Simulation summary

## an O vacancy near the interface of amorphous La2O3 on amorphous SiO2, 3.1 Å into the amorphous La2O3 from interface 1, at a site bonded to 4 La
TASK results
remark: one site in one model; a lower structure may be missing; the same calculation in HSE06 missed its lab check
transition level above valence band of amorphous La2O3 (+2/+1): 3.49 eV